Computed values

When MnMo$_{2}$Ti$_{3}$ [No. 166] is calculated with DFT-PBEsol, the volume per atom is 14.8 Å³ per atom.
When Au$_{2}$BaInZn [No. 22] is calculated with PET-MAD-S 1.6 (machine-learned potential), the volume per atom is 24.6 Å³ per atom.